DFT results

According to DFT-PBEsol, a neutral vacancy on the aluminum sublattice in AlGaCaS4 (space group No. 63) (simulation box of 56 atoms) has an average nearest-neighbor outward relaxation at the defect site of 0.097 Å and a greatest distance moved by any host atom of 0.750 Å. According to DFT-r2SCAN, a neutral vacancy on the arsenic sublattice in Co5CrAs (space group No. 123) (simulation box of 28 atoms) has an average nearest-neighbor outward relaxation at the defect site of -0.256 Å and a greatest distance moved by any host atom of 0.259 Å. According to DFT-r2SCAN, a neutral Au vacancy (site 2 of 3) in Au5Cu3 (space group Cmmm) (32-atom cell) has an average nearest-neighbor outward relaxation at the defect site of -0.051 Å and a greatest distance moved by any host atom of 0.139 Å. According to DFT-r2SCAN, a neutral vacancy on the germanium sublattice (site 6 of 9) in Ge9Si7 (space group No. 160) (simulation box of 48 atoms) has an average nearest-neighbor outward relaxation at the defect site of -0.608 Å and a greatest distance moved by any host atom of 2.294 Å. According to DFT-r2SCAN, a neutral W vacancy (site 2 of 3) in Ta2NbW5 (space group Pmm2) (32-atom cell) has an average nearest-neighbor outward relaxation at the defect site of -0.007 Å and a greatest distance moved by any host atom of 0.185 Å. According to DFT-r2SCAN, a neutral vacancy on the lanthanum sublattice in Cu4AuLa (space group No. 216) (simulation box of 24 atoms) has an average nearest-neighbor outward relaxation at the defect site of -0.132 Å and a greatest distance moved by any host atom of 0.213 Å. At the DFT-r2SCAN level, neutral antisite zinc on the magnesium sublattice (site 2 of 2) in ZnMg3O4 (space group No. 15) (simulation box of 32 atoms) shows an average nearest-neighbor outward relaxation at the defect site of 0.023 Å and a greatest distance moved by any host atom of 0.025 Å. According to DFT-r2SCAN, a neutral Ni vacancy (site 3 of 3) in La2Ni4GaSi3 (space group P-4m2) (30-atom cell) has an average nearest-neighbor outward relaxation at the defect site of 0.102 Å and a greatest distance moved by any host atom of 0.284 Å. At the DFT-r2SCAN level, a neutral Cl vacancy in BeCu2Cl4 (space group I-42m) (35-atom cell) shows an average nearest-neighbor outward relaxation at the defect site of -0.700 Å and a greatest distance moved by any host atom of 1.056 Å. According to DFT-r2SCAN, neutral antisite vanadium on the chromium sublattice in Mn3Cr2V4 (space group No. 164) (simulation box of 36 atoms) has an average nearest-neighbor outward relaxation at the defect site of 0.014 Å and a greatest distance moved by any host atom of 0.026 Å. At the DFT-r2SCAN level, a neutral vacancy on the zinc sublattice in AlZn2BaGe (space group No. 107) (simulation box of 25 atoms) shows an average nearest-neighbor outward relaxation at the defect site of 0.114 Å and a greatest distance moved by any host atom of 0.203 Å. At the DFT-r2SCAN level, a neutral vacancy on the yttrium sublattice (site 2 of 2) in Y3LaTe4 (space group No. 65) (simulation box of 32 atoms) shows an average nearest-neighbor outward relaxation at the defect site of -0.006 Å and a greatest distance moved by any host atom of 0.039 Å. According to DFT-r2SCAN, a neutral vacancy on the platinum sublattice (site 2 of 3) in Cu3Pt5 (space group No. 166) (simulation box of 32 atoms) has an average nearest-neighbor outward relaxation at the defect site of -0.046 Å and a greatest distance moved by any host atom of 0.058 Å. According to DFT-r2SCAN, a neutral Ir vacancy in TiIrPt2 (space group P4/mmm) (32-atom cell) has an average nearest-neighbor outward relaxation at the defect site of -0.017 Å and a greatest distance moved by any host atom of 0.074 Å. According to DFT-r2SCAN, a neutral vacancy on the antimony sublattice (next to 1 Al and 3 In) in Al2InAs2Sb (space group No. 156) (simulation box of 48 atoms) has an average nearest-neighbor outward relaxation at the defect site of -0.336 Å and a greatest distance moved by any host atom of 0.646 Å. At the DFT-HSE06 level, neutral antisite sulfur on the bismuth sublattice in Bi2ScS4Br (space group No. 12) (simulation box of 48 atoms) shows an average nearest-neighbor outward relaxation at the defect site of -0.057 Å and a greatest distance moved by any host atom of 0.297 Å. At the DFT-r2SCAN level, neutral antisite ruthenium on the hafnium sublattice in NiRuHfSi2 (space group No. 119) (simulation box of 25 atoms) shows an average nearest-neighbor outward relaxation at the defect site of 0.006 Å and a greatest distance moved by any host atom of 0.135 Å. According to DFT-r2SCAN, a neutral vacancy on the scandium sublattice (next to 8 Ag and 6 Sc) in Ag3Sc3Mg2 (space group No. 12) (simulation box of 32 atoms) has an average nearest-neighbor outward relaxation at the defect site of 0.038 Å and a greatest distance moved by any host atom of 0.756 Å. According to r2SCAN+D3(BJ), a neutral Sb vacancy (3-fold site) in Sb3Se2 (space group R-3m) (35-atom cell) has an average nearest-neighbor outward relaxation at the defect site of 0.168 Å and a greatest distance moved by any host atom of 0.485 Å. At the DFT-HSE06 level, neutral antisite boron on the aluminum sublattice in AlGaBN3 (space group No. 9) (simulation box of 36 atoms) shows an average nearest-neighbor outward relaxation at the defect site of -0.202 Å and a greatest distance moved by any host atom of 0.215 Å. At the DFT-r2SCAN level, neutral antisite platinum on the silver sublattice in Bi6AgPt (space group No. 148) (simulation box of 32 atoms) shows an average nearest-neighbor outward relaxation at the defect site of -0.140 Å and a greatest distance moved by any host atom of 0.154 Å. According to r2SCAN+rVV10, a neutral vacancy on the selenium sublattice (next to 3 Zr) in Mn2ZrLiSe6 (space group No. 164) (simulation box of 30 atoms) has an average nearest-neighbor outward relaxation at the defect site of 0.250 Å and a greatest distance moved by any host atom of 0.281 Å. According to DFT-PBEsol, a neutral Sb-on-In antisite (next to 4 As) in In2Al4As3Sb3 (space group P3m1) (48-atom cell) has an average nearest-neighbor outward relaxation at the defect site of 0.106 Å and a greatest distance moved by any host atom of 0.116 Å. According to DFT-r2SCAN, a neutral Ti vacancy (site 3 of 3) in HfTi3C2Si2 (space group Pm) (32-atom cell) has an average nearest-neighbor outward relaxation at the defect site of 0.084 Å and a greatest distance moved by any host atom of 0.288 Å.